Calculated properties

Au4In2SnBi3Sb2 in I-42m | DFT-LDA (remark: doubtful: it includes the strain energy of another functional's geometry) | energy of mixing from Au2InSn2Sb and Au2InBi2Sb in the P-4m2 structure -1.983 meV/atom